We ran SevenNet-l3i5 (machine-learned potential) on Au6HgSn (R-3m) and found that its elastic constant C11 is 112.3 GPa, its elastic constant C12 is 102.6 GPa, its elastic constant C13 is 93.28 GPa, its elastic constant C33 is 121.7 GPa and its elastic constant C44 is -1.11 GPa.